First-principles data

Ga2AlNP2 in I-4m2, -1.5% uniaxial strain along [001] by DFT-r2SCAN (remark: without LO-TO splitting) → highest-frequency Γ mode without LO–TO splitting 525 1/cm
Zn₂InPN₄ in I-4, lattice parameters set to Zn₂GaPN₄ values by HSEsol → computed E_gap 3.4 eV
lithium strontium bromide (Li₂SrBr₄) in C2/m by DFT-r2SCAN → mean Li–neighbor distance (4 nearest neighbors) 2.559 angstrom
aluminum tin selenide (AlSnSe₃) in P-31m, lattice parameters set to InSnSe₃ values by rMS-RPBEl → computed E_gap 0.3 eV
intermetallic Nb₃Cr in Immm by DFT-r2SCAN → density ρ 8.366 g/cm^3, avg. NN distance rNN 2.690 angstrom, lattice parameter a 3.180 angstrom, cell parameter along the b axis 4.557 angstrom, lattice parameter c 9.059 angstrom, average Nb-site bond length (14 nearest neighbors) 2.961 angstrom
La3LuO6 in P3m1, +1.2% uniaxial strain along [0001] by DFT-r2SCAN (remark: without LO-TO splitting) → highest-frequency Γ mode without LO–TO splitting 546 1/cm
Ti4Al3 in P6/mmm, +3% shear strain between [1-100] and [0001] by HISS → lowest zone-centre optic mode frequency (negative when imaginary) 153.5 1/cm
FeNi2Te4 in C2/m, +1% biaxial strain in the (001) plane by rMS-RPBEl → electronic density of states near the Fermi level (within about 0.2 eV) 0.698 states/eV per atom
BeMg₃Te₃S in Cm by DFT-r2SCAN (remark: without LO-TO splitting) → highest-frequency Γ mode without LO–TO splitting 469 1/cm
stibnite Sb₂S₃ in Pnma, ε = +2% along [001], all other strain components zero by PBEsol0 → computed E_gap 2.6 eV; vs measured: unstrained Sb2S3 (orthorhombic, Pnma): band gap = 1.72 eV (298 K, direct)
strontium lead oxide (SrPb₃O₄) in I4mm by SCAN (remark: doubtful) → hole effective mass mh* harmonically averaged over directions 2.276 mₑ
intermetallic TiPdAu₂ in Pmmn by DFT-r2SCAN → lattice parameter a 4.730 angstrom, cell parameter along the b axis 5.483 angstrom, lattice parameter c 4.970 angstrom, density ρ 14.12 g/cm^3, avg. NN distance rNN 2.736 angstrom
CdInSbTe in R3m by DFT-PBEsol (remark: without LO-TO splitting) → highest-frequency Γ mode without LO–TO splitting 178 1/cm
Pt₃Se₄Te₂ in P3m1, at 0.5 GPa by r²SCAN+rVV10 → electronic density of states near the Fermi level (within about 0.2 eV) 0.293 states/eV per atom
intermetallic CoPt₈ in I4/mmm, +1.5% biaxial (001) strain at constant perpendicular cell length by DFT-HSE06 → computed E_gap 0.0 eV
TiGeP₂O in Cc by DFT-PBEsol (remark: doubtful: this method may have relaxed the cell to another structure than the given one) → computed E_gap 0.3 eV
titanium tantalum silicide (TiTa₃Si₂) in Fmm2, +1.5% (001) biaxial strain by PBEsol+DMFT → computed E_gap 0.0 eV
Pd7Fe in Fm-3m by DFT-HSE06 → electronic density of states near the Fermi level (within about 0.2 eV) 0.478 states/eV per atom, near-EF spin polarization -63.19 %, largest local magnetic moment (spin contribution) 3.842 Bohr magnetons
Zn₇Se₄S₂Te in Cm by DFT-r2SCAN → electron effective mass m* 0.14 mₑ
BiGaSb₂S₆ in R3m by SevenNet-l3i5+D3(BJ) (machine-learned potential) (remark: without LO-TO splitting) → highest-frequency Γ mode without LO–TO splitting 309 1/cm
intermetallic SrCa₂Ga₄ in Immm by PBEsol+D3 → electronic density of states near the Fermi level (within about 0.2 eV) 0.634 states/eV per atom
barium nickel oxide (BaNiO₃) in P6₃mc, uniaxial strain ε = -3% along [11-20] by optB88-vdW (remark: doubtful) → energy difference ΔE with respect to the unstrained lattice 6.300 meV per atom, uniaxial tensile stress (negative in compression) -5.151 GPa
Hf2PtNi in Amm2 by DFT (LDA) → average volume per atom 17 Å³ per atom
ordered Zr₂Ge₀.₅Si₀.₅ in I422, -1.5% (100) biaxial strain by HISS → computed E_gap 0.0 eV